When neutral v_C (site 1 of 2) in C1 Ta1 Ti1 (No. 160) (24-atom cell, from the pure elements) is calculated with rMS-RPBEl (remark: doubtful: it includes the strain energy of another functional's geometry), the formation energy is 2.47 eV.
When neutral v_O (site 2 of 5) in B3 Cd5 Cl1 O9 (No. 8) (36-atom cell, from the pure elements) is calculated with PBEsol, the formation energy is 4.54 eV.
We ran PET-OMAD-S (machine-learned potential) on neutral As_In in As1 Ga3 In1 P3 (No. 160) (32-atom cell, from the pure elements) and found that its formation energy is 1.04 eV.
When neutral Rh_i in Pd1 Rh2 Y5 (No. 69) (32-atom cell, from the pure elements) is calculated with PBEsol (remark: doubtful: it relaxed to a cell whose proportions differ from the given one's by over 8%), the formation energy is -0.33 eV.
When a neutral S vacancy (next to 3 Cd and 1 Mg) in MgCd6ZnS8 (P-42m) (32-atom cell, from the pure elements) is calculated with r²SCAN, the formation energy is 3.12 eV.
When neutral Zn_Ru in Ru1 Zn2 Zr3 (No. 164) (36-atom cell, from the pure elements) is calculated with BLYP (remark: doubtful: it includes the strain energy of another functional's geometry), the formation energy is 0.54 eV.
We ran PBEsol on neutral Hf_Ir in Au3 Hf3 Ir2 (No. 189) (24-atom cell, from the pure elements) (remark: doubtful) and found that its formation energy is 3.27 eV.
When a neutral In vacancy (site 2 of 7) in In7GaSe7S (Pm) (32-atom cell, from the pure elements) is calculated with PET-MAD-S 1.6+D3(BJ) (machine-learned potential), the formation energy is 2.59 eV.
When neutral Fe_Si in Fe4 Nb5 Si4 (No. 87) (26-atom cell, from the pure elements) is calculated with TM (remark: doubtful: it includes the strain energy of another functional's geometry), the formation energy is 3.62 eV.
When a neutral Ag-on-In antisite in Mg9AgIn2 (P4/mmm) (48-atom cell, from the pure elements) is calculated with r²SCAN, the formation energy is 0.21 eV.
We ran LDA on neutral As_P (site 2 of 2) in As1 In2 P1 (No. 9) (32-atom cell, from the pure elements) (remark: doubtful: it includes the strain energy of another functional's geometry) and found that its formation energy is -0.04 eV.
We ran HSE06 on neutral Te_Sc (next to 1 As, 2 Ge and 3 Te) in As2 Ge1 Sc6 Te3 (No. 2) (36-atom cell, from the pure elements) (remark: doubtful: it includes the strain energy of another functional's geometry) and found that its formation energy is 3.42 eV.
When a neutral C-on-Si antisite (site 2 of 3) in Hf2WSi3C6 (P3m1) (36-atom cell, from the pure elements) is calculated with r²SCAN, the formation energy is 5.05 eV.
When neutral Cu_Ga in Cu1 Ga1 Mg4 (No. 15) (24-atom cell, from the pure elements) is calculated with MACE-MPA-0 (machine-learned potential), the formation energy is 0.34 eV.
We ran vdW-DF on neutral v_Y (site 1 of 2) in Al1 In1 N4 Y2 (No. 6) (32-atom cell, from the pure elements) (remark: doubtful: it includes the strain energy of another functional's geometry) and found that its formation energy is 8.69 eV.
We ran r²SCAN on neutral Pd_Pt in Cu6 Pd1 Pt1 (No. 123) (32-atom cell, from the pure elements) and found that its formation energy is 0.21 eV.
We ran LDA on a neutral Cu interstitial in Ga2PbBr6 (R3) (36-atom cell, from the pure elements) (remark: doubtful: it includes the strain energy of another functional's geometry) and found that its formation energy is 2.09 eV.
When neutral v_P (9-fold site) in Cr1 Ni1 P1 (No. 189) (27-atom cell, from the pure elements) is calculated with HSE06 (remark: doubtful: it includes the strain energy of another functional's geometry), the formation energy is 2.57 eV.
We ran BEEF-vdW on neutral Sn_i in Ag4 Ga1 Sn1 (No. 12) (24-atom cell, from the pure elements) (remark: doubtful: it includes the strain energy of another functional's geometry) and found that its formation energy is 2.14 eV.
When neutral Cr_Te (next to 2 Cr and 1 V) in Cr3 In1 Te8 V1 (No. 160) (26-atom cell, from the pure elements) is calculated with r²SCAN+rVV10 (remark: doubtful: it includes the strain energy of another functional's geometry), the formation energy is 2.45 eV.
When neutral Zr_Ti (site 3 of 3) in N6 Nb1 Ti3 Zr2 (No. 6) (24-atom cell, from the pure elements) is calculated with r²SCAN, the formation energy is 0.24 eV.
We ran r²SCAN on neutral v_Ta (14-fold site) in Cu1 Ru4 Ta3 (No. 47) (32-atom cell, from the pure elements) and found that its formation energy is 3.00 eV.
When neutral v_Sn (site 1 of 2) in a sheet of Mg1 O4 Sn3 (32-atom cell, from the pure elements) is calculated with HSE06, the formation energy is 2.82 eV.
We ran HSE06 on neutral v_Se (next to 4 In and 2 Sn) in In1 Se4 Sn3 (No. 123) (32-atom cell, from the pure elements) (remark: doubtful: it includes the strain energy of another functional's geometry) and found that its formation energy is 1.40 eV.
We ran LDA on a neutral In vacancy in In2TeSe (R-3m) (28-atom cell, from the pure elements) (remark: doubtful: it includes the strain energy of another functional's geometry) and found that its formation energy is 0.60 eV.
We ran r²SCAN on neutral v_Zr (site 1 of 2) in N4 Y1 Zr3 (No. 65) (32-atom cell, from the pure elements) (remark: doubtful) and found that its formation energy is 3.96 eV.
When a neutral Co vacancy in NbCoAs (Pnma) (24-atom cell, from the pure elements) is calculated with SevenNet-0 (machine-learned potential), the formation energy is 0.26 eV.
When neutral v_H in perovskite LiNiH3 (40-atom cell, from the pure elements) is calculated with r²SCAN+rVV10, the formation energy is 0.72 eV.
We ran MACE-MPA-0 (machine-learned potential) on neutral O_i in Cs2 Se3 Zr1 (No. 63) (24-atom cell, from the pure elements) and found that its formation energy is -1.56 eV.
We ran MACE-MPA-0 (machine-learned potential) on neutral Bi_Ti (14-fold site) in Bi1 Ti3 (No. 5) (32-atom cell, Ti-rich) and found that its formation energy is 1.61 eV.
We ran r²SCAN on neutral v_Ca (next to 4 Ca and 11 Ga) in Ca3 Ga5 (No. 11) (32-atom cell, Ga-rich) and found that its formation energy is 0.94 eV.
We ran MACE-MPA-0 (machine-learned potential) on neutral Mg_Sc (site 1 of 2) in Mg3 O1 Sc6 (No. 166) (40-atom cell, from the pure elements) and found that its formation energy is 0.23 eV.